First-principles data

crystal; space group; case; method; remark; result
PtAl₂; #225; neutral Al vacancy, with pure aluminum as the reservoir for the removed atom; r2SCAN+rVV10 on rescaled r2SCAN geometries; not checked against measurements; defect formation energy 2.5 eV
GaN; -; Ga vacancy paired with an O atom occupying a N lattice site, charge -1, spin 1/2, about C1 symmetry, nucleus: Ga with 4 N at 1.92 to 1.95 Å, 1.93 Å from the atom with the most spin; HSE06; the isotropic part lacks core polarization; "principal ⁶⁹Ga hyperfine value (smallest in size) -89.9 MHz; principal ⁶⁹Ga hyperfine value (middle in size) -98.4 MHz; principal ⁶⁹Ga hyperfine value (largest in size) -102 MHz"